Calculated properties

According to PBEsol, AlNi₃ (space group Pm3̄m, No. 221) (Cu3Au-type (L1_2), tensile loading in the [111] direction, zero transverse and shear stresses) has a total magnetic moment of the 4-atom cell at a tensile strain of 0% of 0.72 Bohr magnetons, a total magnetic moment of the 4-atom cell at a tensile strain of 1% of 0.73 Bohr magnetons, a total magnetic moment of the 4-atom cell at a tensile strain of 2.5% of 0.72 Bohr magnetons, a total magnetic moment of the 4-atom cell at a tensile strain of 5% of 0.71 Bohr magnetons, a total magnetic moment of the 4-atom cell at a tensile strain of 7.5% of 0.68 Bohr magnetons and a total magnetic moment of the 4-atom cell at a tensile strain of 10% of 0.64 Bohr magnetons.
According to PBEsol, Co (space group Fm3̄m, No. 225) ([100] tensile deformation with full transverse and shear relaxation) (remark: past the first instability in PBEsol) has a total magnetic moment of the 1-atom cell at a tensile strain of 15% of 1.68 Bohr magnetons, a total magnetic moment of the 1-atom cell at a tensile strain of 17.5% of 1.7 Bohr magnetons, a total magnetic moment of the 1-atom cell at a tensile strain of 20% of 1.73 Bohr magnetons, a total magnetic moment of the 1-atom cell at a tensile strain of 22.5% of 1.74 Bohr magnetons, a total magnetic moment of the 1-atom cell at a tensile strain of 25% of 1.75 Bohr magnetons and a total magnetic moment of the 1-atom cell at a tensile strain of 27.5% of 1.78 Bohr magnetons.